Simulation summary

CaIn₂P₂ [P3̄m1] / r2SCAN, averaged at 300 K / direction-averaged hole mass 0.27 m0
LuMgAlC2 [P3m1] / r2SCAN, averaged at 300 K / direction-averaged hole mass 0.49 m0